When the band of the rock of CH3 bonded to Ge (2 modes per cell) at the reacting site after the step SiH3CH3(g) → SiH3* + CH3* (at the two atoms of one dimer (bare Ge and bare Ge)) on otherwise H-passivated Si(001)-(2×1) surface (2.4 nm² surface cell) is calculated with r²SCAN+rVV10 (remark: not checked against measurements; the product may have lower forms), the per-cell infrared absorption intensity for light polarized normal to the surface is 0.2 km/mol. We ran r2SCAN on tungsten carbide (WC) (space group No. 187) (WC-type phase, under pure shear stress on (0001) along [2-1-10]) (remark: past the first instability in r2SCAN) and found that its τ_true at shear strain γ = 17.5% is 42.9 GPa, its τ_true at shear strain γ = 21% is 45.4 GPa, its τ_true at shear strain γ = 24.5% is 46.2 GPa, its τ_true at shear strain γ = 26.2% is 45.2 GPa and its τ_true at shear strain γ = 28% is 43.0 GPa. We ran PBEsol on the band of the O-H stretch of OH bonded to Ru and Si (one mode per cell) at the reacting site before the step O-Ru(C5H5)* + HCOOH → O-Ru(O2CH)* + CpH (earlier: RuCp2 binds at O-H and loses Cp as CpH) on α-cristobalite SiO2(101) with 4.9 single silanols per nm² (1.6 nm² cell) (remark: not checked against measurements) and found that its per-cell infrared absorption intensity for light polarized normal to the surface is 7.7 km/mol. We ran binary-encounter-Bethe (BEB) theory on G0W0 levels//ωB97X-D3(BJ) on gaseous Ru(allyl)Br(CO) (name: (allyl)bromo(carbonyl)ruthenium) (remark: not checked against measurements) and found that its electron-impact TICS at 70 eV is 21.3 Å², its electron-impact TICS at 100 eV is 20.7 Å², its electron-impact TICS at 200 eV is 16.5 Å², its electron-impact TICS at 500 eV is 9.72 Å² and its electron-impact TICS at 1000 eV is 5.90 Å². When Ti–N bond scission by HF(aq) in the Ti(OH)3-NH2 cluster model of an oxidized Ti nitride surface (explicit solvation by 3 further H2O, 1 mol dm⁻³ etchant, mechanism in which the metal first coordinates the new ligand) is calculated with PBE0-D3(BJ)/SMD//B3LYP-D4 (remark: this method missed its lab check; includes the metal's uptake of water; the metal may hold too few waters), the ΔG‡(TS1) vs. separated reactants (Ti–F formation, 25 °C) is 7.4 kJ mol⁻¹, the free energy at 25 °C of the intermediate with the bond unbroken and a new non-aqua ligand on the metal centre, relative to the isolated reactants is -36.2 kJ mol⁻¹ and the relative free energy of TS2 at 25 °C (Ti-N cleavage, separated reactants taken as zero) is -7.4 kJ mol⁻¹. We ran r2SCAN on Al/Ta co-substituted Pca2₁ ZrO2 (Al on 6.25% of cation sites, Ta on 6.25% of cation sites) ((001)-oriented film at -2% epitaxial strain, biaxial, one Zr28Al2Ta2O64 special quasirandom structure, uniform switching through the Pbcm phase, oxygen ions passing through the cation planes) (remark: the same calculation in r2SCAN+rVV10 missed its lab check; real films switch at far lower fields) and found that its homogeneous-switching coercive field from the path's steepest slope, forward is 12.9 MV/cm and its intrinsic coercive field for backward switching, from the steepest slope of the energy path is 13.8 MV/cm. We ran r2SCAN on Bi_i in amorphous La2O3 (charge state 0, ground-state site in each structural model, averaged over models) (remark: this method missed its lab check; a learned potential made the glass) and found that its shortest Bi–X distance (X = any atom) is 2.38 Å. We ran r²SCAN+rVV10 on the band of the bend of CH bonded to two C and Hf (mixed with the C-C stretch of CH bonded to two C and Hf; the 3rd highest in wavenumber of 6 such; 4 modes per cell) at the reacting site after the step O-H* + HfCp2Cl2 → O-Hf(C5H5)2Cl* + HCl on hydroxyl-terminated monoclinic HfO2(-111) with 2.3 terminal and 2.3 bridged OH per nm² (1.3 nm² surface cell) (remark: such values missed their lab check in r2SCAN+rVV10; the product may have lower forms) and found that its lowest harmonic normal-mode frequency within the band is 1082 1/cm and its highest harmonic frequency in the band is 1106 1/cm. We ran HSE06 on a Ge dangling bond (backed by three Si) with added F near the interface of SiO2 on relaxed Si0.75Ge0.25(001) (Si0.75Ge0.25 side of interface 2, d = 0.6 Å) (remark: one site in one model; the site was built around H, so may be tight; a lower structure may be missing; not checked against measurements) and found that its defect passivation energy with a reservoir of F2 molecules and a mid-gap Fermi level in Si0.75Ge0.25 (negative for an exothermic reaction) is -3.77 eV and its reaction energy for defect + HF → passivated defect + 1/2 H2 (negative if exothermic), Fermi level at midgap of Si0.75Ge0.25 is -0.87 eV. We ran rev-vdW-DF2//r²SCAN+rVV10 on the reaction OH* + H2S → SH* + H2O (surface group's replacement) on hydroxylated rutile SnO2(110) with 4.7 on-top OH and 4.7 bridging OH per square nanometre (1.29 nm² supercell) (remark: not checked against measurements; sensitive to the slab's thickness) and found that its energy barrier measured from the adsorbed state is 1.05 eV, its relative energy of the transition state (zero = separated reactants) is 0.69 eV and its reverse barrier from the adsorbed products is 1.08 eV. We ran PBEsol on r²SCAN+rVV10 geometries on a shorted capacitor of polar (Pca21) Hf0.5Zr0.5O2 (001) between Mo(110) electrodes (8 cation planes thick, ordered alloy, bcc Mo strained to fit the film, abrupt single-domain model, polarization counted from cubic fluorite, with 1/2 O removed and 1/2 F added for each outermost cation at its top interface, polarized toward the top interface) (remark: not checked against measurements) and found that its through-thickness electric field in the film (positive along P, negative against it) is 0.3 MV/cm. We ran TASK on r²SCAN+rVV10 geometries on a short-circuited Nb(110)/ZrO2(001)/Nb(110) capacitor with a polar Pca2_1 film (8-cation-layer film, bcc-Nb strained to the film lattice, abrupt monodomain model, polarization referenced to the cubic fluorite phase) (remark: the same calculation in r2SCAN+rVV10 missed its lab check; includes any change in the interface's bonding) and found that its change in electron Schottky barrier height on polarization reversal (P away from minus toward the electrode) is 0.29 eV. We ran LAK on r²SCAN geometries on an In atom (bonded to 6 O; 3.94 Å from the defect) at an O vacancy holding one H (charge -1; as H on metal; the missing O was bonded to 2 In and 1 Ga; nearest metals Ga at 1.7 Å, In at 1.8 Å, In at 2.2 Å, Ga at 3.1 Å and Ga at 3.4 Å) in a-InGaZnO (In:Ga:Zn = 3:2:1) (remark: such values missed their lab check, which had only other elements; a learned potential made the glass; it may ionize in a larger cell; metals trap two of the electrons, and in HSE06 such forms are almost never as stable as charge +1) and found that its C_Q (e²qQ/h) of ¹¹⁵In is 142 MHz. When an O vacancy (charge +1; the missing O was bonded to 3 Ga; nearest metals Ga at 1.7 Å, Ga at 1.8 Å, Ga at 2.3 Å, Ga at 2.7 Å and Ga at 3.4 Å) in amorphous indium gallium oxide with an atomic In:Ga ratio of 1:5 is calculated with HSE06 (remark: not checked against measurements; a learned potential made the glass; the structure isn't a minimum in HSE06), the E(q) − [E(q+1) + E(q−1)]/2 (positive means charge state q is never stable) is 1.89 eV. When a Ga atom (neighbours O at 1.82, 1.82, 1.82 and 1.95 Å; nearest metal Ga at 3.00 Å; 2.41 Å from the defect) at interstitial H (charge +1; as a hydroxyl; nearest metals Ga at 2.4 Å, Ga at 2.4 Å, Ga at 2.4 Å, Ga at 2.5 Å and Ga at 2.9 Å) in amorphous gallium zinc oxide with an atomic Ga:Zn ratio of 5:1 is calculated with LAK ΔSCF on r²SCAN geometries (remark: not checked against measurements; a learned potential made the glass; without the cell's charged background, about 0.2 eV higher per unit of positive charge), the XPS chemical shift ΔEb of the Ga 2p level relative to its mean in the defect-free film is 0.47 eV. We ran DD-r²SCAN on vanadium substituting for La in hexagonal lanthana (space group No. 164) (total magnetization (μB): 2 for q = 0, 3 for q = -1) (remark: one vibration describes it poorly; from an extrapolated curve; such values missed their lab check) and found that its electron–phonon coupling strength (Huang–Rhys factor) in charge state -1, from the geometry of charge state 0 is 84.